Simulation summary

gas-phase dissociative electron attachment e⁻ + VCp(OH) → VCp⁻ + OH
functional: r2SCAN-D4//ωB97X-D3(BJ)
remark: not checked against measurements; a ground state's spin is unsure
E_th (thermochemical, 0 K): 4.82 eV